DFT results

Within r2SCAN+SOC, a neutral Sb-on-Sc antisite (next to 4 Sb and 2 Se) in Sc4Sb3Se (Cmmm) (32-atom cell, from the pure elements) (remark: doubtful: it includes the strain energy of another functional's geometry) is found to have an energy of formation of 3.57 eV.